Simulation summary

## La₈Pt₅Au (space group I4̄, no. 82)
DFT-r2SCAN results
Drude plasma frequency: 1.55 eV
root-mean-square Fermi velocity: 1.64 ×10⁵ m/s
interconnect figure of merit ρλ: 37.2 ×10⁻¹⁶ Ω m²
min. plasma freq.: 1.48 eV
largest principal plasma frequency: 1.58 eV
resistivity scaling figure of merit ρλ for the best axis: 36.9 ×10⁻¹⁶ Ω m²

## Rh₄Ir₂Pt₃ (space group C2/m, no. 12)
DFT-r2SCAN results
Drude plasma frequency: 6.69 eV
root-mean-square Fermi velocity: 4.29 ×10⁵ m/s
interconnect figure of merit ρλ: 5.12 ×10⁻¹⁶ Ω m²
min. plasma freq.: 6.22 eV
largest principal plasma frequency: 7.12 eV
resistivity scaling figure of merit ρλ for the best axis: 4.47 ×10⁻¹⁶ Ω m²

## Hf2Ni5Ir (space group Pbam)
DFT-r2SCAN results
Drude plasma frequency: 3.07 eV
root-mean-square Fermi velocity: 2.97 ×10⁵ m/s
interconnect figure of merit ρλ: 19.3 ×10⁻¹⁶ Ω m²
min. plasma freq.: 2.75 eV
largest principal plasma frequency: 3.31 eV
resistivity scaling figure of merit ρλ for the best axis: 16.2 ×10⁻¹⁶ Ω m²

## ScNi₃Zn₉ (space group C2/m, no. 12)
DFT-r2SCAN results
Drude plasma frequency: 4.09 eV
root-mean-square Fermi velocity: 4.84 ×10⁵ m/s
interconnect figure of merit ρλ: 15.1 ×10⁻¹⁶ Ω m²
min. plasma freq.: 3.65 eV
largest principal plasma frequency: 4.48 eV
resistivity scaling figure of merit ρλ for the best axis: 13.1 ×10⁻¹⁶ Ω m²

## Hf₄NiGa (space group I422, no. 97)
DFT-r2SCAN results
Drude plasma frequency: 3.04 eV
root-mean-square Fermi velocity: 2.61 ×10⁵ m/s
interconnect figure of merit ρλ: 15.8 ×10⁻¹⁶ Ω m²
min. plasma freq.: 2.30 eV
largest principal plasma frequency: 4.14 eV
resistivity scaling figure of merit ρλ for the best axis: 9.47 ×10⁻¹⁶ Ω m²

## CaYPt₂ (space group Pmn2₁, no. 31)
DFT-r2SCAN results
Drude plasma frequency: 3.47 eV
root-mean-square Fermi velocity: 5.50 ×10⁵ m/s
interconnect figure of merit ρλ: 23.3 ×10⁻¹⁶ Ω m²
min. plasma freq.: 3.43 eV
largest principal plasma frequency: 3.51 eV
resistivity scaling figure of merit ρλ for the best axis: 22.5 ×10⁻¹⁶ Ω m²

## γ-PtBi₂
r2SCAN+rVV10 results
Drude plasma frequency: 3.29 eV
root-mean-square Fermi velocity: 5.97 ×10⁵ m/s
interconnect figure of merit ρλ: 29.9 ×10⁻¹⁶ Ω m²
min. plasma freq.: 2.88 eV
largest principal plasma frequency: 3.98 eV
resistivity scaling figure of merit ρλ for the best axis: 23.7 ×10⁻¹⁶ Ω m²

## Cu₁₃Si₂ (space group P1̄, no. 2)
DFT-r2SCAN results
Drude plasma frequency: 6.00 eV
root-mean-square Fermi velocity: 7.71 ×10⁵ m/s
interconnect figure of merit ρλ: 11.0 ×10⁻¹⁶ Ω m²
min. plasma freq.: 5.73 eV
largest principal plasma frequency: 6.30 eV
resistivity scaling figure of merit ρλ for the best axis: 9.99 ×10⁻¹⁶ Ω m²

## LaIn2Ge2 (space group P-3m1)
DFT-r2SCAN results
Drude plasma frequency: 3.62 eV
root-mean-square Fermi velocity: 5.90 ×10⁵ m/s
interconnect figure of merit ρλ: 24.2 ×10⁻¹⁶ Ω m²
min. plasma freq.: 1.47 eV
largest principal plasma frequency: 4.31 eV
resistivity scaling figure of merit ρλ for the best axis: 17.6 ×10⁻¹⁶ Ω m²

## NbPdP (space group Pnma, no. 62)
DFT-r2SCAN results
Drude plasma frequency: 2.59 eV
root-mean-square Fermi velocity: 4.14 ×10⁵ m/s
interconnect figure of merit ρλ: 31.3 ×10⁻¹⁶ Ω m²
min. plasma freq.: 2.42 eV
largest principal plasma frequency: 2.83 eV
resistivity scaling figure of merit ρλ for the best axis: 28.2 ×10⁻¹⁶ Ω m²

## BaMg₂PtGa (space group I4mm, no. 107)
DFT-r2SCAN results
Drude plasma frequency: 4.32 eV
root-mean-square Fermi velocity: 4.58 ×10⁵ m/s
interconnect figure of merit ρλ: 14.5 ×10⁻¹⁶ Ω m²
min. plasma freq.: 4.17 eV
largest principal plasma frequency: 4.60 eV
resistivity scaling figure of merit ρλ for the best axis: 13.6 ×10⁻¹⁶ Ω m²

## Ta4Ru2N (space group Fd-3m)
DFT-r2SCAN results
Drude plasma frequency: 2.04 eV
root-mean-square Fermi velocity: 3.21 ×10⁵ m/s
interconnect figure of merit ρλ: 40.3 ×10⁻¹⁶ Ω m²